Calculations on Ir on Al's site in wurtzite AlN [P63mc] (in its lowest form at each charge) with DD-r²SCAN (remark: not checked against measurements) yield a relaxation volume (charge 0) of 5.5 Å³, a slope of the formation energy with tensile biaxial strain in the (001) plane (charge 0) of -233 meV/% and a slope of the formation energy with tensile strain under uniaxial stress along [100] (charge 0) of -83 meV/%.
Calculations on an interstitial Ti atom in monoclinic ZrO2 [P2_1/c, monoclinic] (most stable configuration on the diffusion path) with DFT-PBEsol (remark: not checked against measurements) yield a relaxation volume (charge +2, Fermi level at the valence band top) of 4.5 Å³ and a relaxation volume (charge +2, Fermi level at the conduction band bottom) of 6.4 Å³.